Computed values

Q: What does HSE06 on r2SCAN geometries give for N-site P at an IDB* on the (10-10) plane in hexagonal InN (P6_3mc) (charge state 0) (remark: not checked against measurements)?
A: The ΔE_seg (site adjacent to the fault plane, nearest position, negative = segregation favored) is 0.141 eV and the E_seg at the most stable site near the fault, negative for binding is -0.010 eV.